Computed values

Calculations on Mg8CuAu2 (Immm, orthorhombic) with r2SCAN yield a colour CIELAB (L*) of 88, a colour CIELAB (a*) of -2, a colour CIELAB (b*) of -2 and a colour CIELAB (C*) of 3.
Calculations on Ba2Pt2In (Immm, orthorhombic) with r2SCAN yield a colour CIELAB (L*) of 75, a colour CIELAB (a*) of -1, a colour CIELAB (b*) of 9 and a colour CIELAB (C*) of 9.
Calculations on Hf2ZrGa (P4/mmm, tetragonal) with r2SCAN yield a colour CIELAB (L*) of 81, a colour CIELAB (a*) of 1, a colour CIELAB (b*) of 5 and a colour CIELAB (C*) of 5.
Calculations on Sc4CuC2Bi (P-6m2, hexagonal) with r2SCAN yield a colour CIELAB (L*) of 75, a colour CIELAB (a*) of -1, a colour CIELAB (b*) of 0.00 and a colour CIELAB (C*) of 1.
With r2SCAN, we obtain for TiTaS3 (P21/m, monoclinic) a colour CIELAB (L*) of 63, a colour CIELAB (a*) of 0.00, a colour CIELAB (b*) of -1 and a colour CIELAB (C*) of 1.
With r2SCAN, we obtain for Pt4Zn (I4/m) a colour CIELAB (L*) of 86, a colour CIELAB (a*) of -1, a colour CIELAB (b*) of 2 and a colour CIELAB (C*) of 2.
Calculations on MgTiNiRh (F-43m) with r2SCAN yield a colour CIELAB (L*) of 75, a colour CIELAB (a*) of 1, a colour CIELAB (b*) of -2 and a colour CIELAB (C*) of 2.
With r2SCAN, we obtain for Mn2Cu4InSn (R-3m, rhombohedral) a colour CIELAB (L*) of 75, a colour CIELAB (a*) of 2, a colour CIELAB (b*) of 1 and a colour CIELAB (C*) of 2.